Calculated properties

| Formula | Space group | Theory | Result |
|---|---|---|---|
| Mg2 O4 Ti1 | Pbam | r2SCAN meta-GGA | r2SCAN gap without the coupling 3.02 eV |
| N4 Sc4 Zr1 | I4/m | r2SCAN meta-GGA | states at the Fermi level per eV per atom of its element (Sc 3d) 0.35; states at the Fermi level per eV per atom of its element (Zr 4d) 0.72; states at the Fermi level per eV per atom of its element (N 2p) 0.048 |
| LaAcRh4 | F-43m | r2SCAN meta-GGA | nearest neighbours (Rh–Rh) 2.72 Å; nearest neighbours (Ac–Rh) 3.20 Å; nearest neighbours (La–Rh) 3.20 Å |
| LaNiAg | Cmcm | r2SCAN meta-GGA | electrons per atom (filled shells, Ag 4d) 9.8; band centre from the Fermi level (filled shells, Ag 4d) -4.87 eV |
| Ge2 Pt1 Ti2 | C2/m | r2SCAN meta-GGA | resistivity times mean free path along worst axis 30.5 ×10⁻¹⁶ Ω m² |
| Ag1 Mn1 Ti2 | P4/mmm | r2SCAN meta-GGA | unscreened plasma energy of free electrons 3.98 eV; least unscreened plasma energy over polarisations 3.52 eV; lowest plasmon 11.36 eV; sunlight absorbed by an opaque piece 42 %; daylight through a 10 nm film 19 %; width of hyperbolic range 0.00 eV |
| Mg15 Sb1 | P$\bar{6}$m2 | r2SCAN meta-GGA | bulk modulus 41 GPa |
| Nb2 S3 | P2$_{1}$/m | r2SCAN meta-GGA | plasma frequency 2.08 eV; rms Fermi velocity 2.71 ×10⁵ m/s; resistivity times mean free path 36.0 ×10⁻¹⁶ Ω m²; lowest plasma frequency 0.64 eV; highest plasma frequency 2.86 eV; resistivity times mean free path along best axis 21.3 ×10⁻¹⁶ Ω m² |
| Mn3 O16 Ru1 Sr8 | I4/mmm | r2SCAN+U | nearest neighbours (Ru–O) 1.92 Å; nearest neighbours (Mn–O) 1.93 Å; nearest neighbours (Sr–O) 2.43 Å |
| Fe2CrGa | F-43m | r2SCAN meta-GGA | absorption of a small sphere in water (400 to 700 nm) 14 μm²/μm³; absorption of a small sphere in water (700 to 1350 nm) 3.8 μm²/μm³ |
| Bi1 Ca1 Cr1 O5 | P2$_{1}$/c | r2SCAN+U shifted to the HSE06 gap | computed onset above band gap 0.07 eV; onset of direct absorption at 10 per μm 2.37 eV; direct absorption at 589 nm 0.00 per μm; efficiency of an ideal solar cell 0.5 μm thick by direct absorption 9.7 % |
| C1 Y2 | Cmcm | r2SCAN meta-GGA | net magnetic moment 0.0 μB/atom |